r²SCAN predicts that La2Au4GaAl3 (No. 115) has a bulk modulus B of 103 GPa.